Computed values

optB88-vdW//r2SCAN+rVV10 run on a-HfO2 (6.7 OH/nm²), reaction [C6H6N]* + ZnEt2 → Et* + [C6H6N]ZnEt (ZnEt2 = diethylzinc) at a full inhibitor layer of aniline (bound by aniline + OH* → C6H6N* + H2O; 4.2 per nm²), less one molecule per cell,, 1.19 nm² surface unit cell (remark: not checked against measurements; one patch of a glass that a learned potential made) finished: E(adsorbed products) − E(separated reactants) = 0.23 eV, net reaction energy with reactants and products at infinite separation = 1.31 eV